DFT results

Crystal  System  Method  Remark  Mean defect-induced chemical shift of the gallium 2p binding energy (initial state, 2 atoms at 3.2 Å from the defect centre) [eV]  Mean defect-induced chemical shift of the gallium 2p binding energy (initial state, 2 atoms, lower-valued of 2 environments at 3.3 Å from the defect centre) [eV]  Defect-induced Ga 2p XPS binding energy shift in the initial-state approximation for the one atom of the higher-valued of 2 types located 3.3 Å from the center of the defect [eV]  Change in initial-state O 1s binding energy caused by the defect at one atom 3.3 Å from its centre [eV]  Change in initial-state Si 2p binding energy caused by the defect at one atom 3.3 Å from its centre [eV]  Mean defect-induced chemical shift of the oxygen 1s binding energy (initial state, 2 atoms at 3.4 Å from the defect centre) [eV]
Al0.25Ga0.75N/SiO2 heterostructure formed on the polar surfaces of Al0.25Ga0.75N  Ga dangling bond (backed by three N) (charge -1; 0.2 Å into the Al0.25Ga0.75N from the interface at the metal face (0001) of Al0.25Ga0.75N; nearest its centre are Ga at 0.0 Å, N at 2.2 Å and N at 2.2 Å) in a stack  PBEsol on HSE06 geometries  atoms' shifts narrowly missed their lab check; one small model of the interface  -0.56  -0.54  -0.48  -0.33  -0.36  -0.42